Simulation summary

At the DD-PBE0 on HSE06 geometries level, substitutional Ni on the Ge site in argutite (GeO2) (charge -1, spin 1/2, about D2h symmetry, nucleus: Ge with 6 O at 1.81 to 1.92 Å, 3.43 Å from the atom with the most spin, mean of 4 alike) shows a ⁷³Ge quadrupolar coupling constant of 30.9 MHz and a local spin population from Voronoi analysis of 0.002 electrons.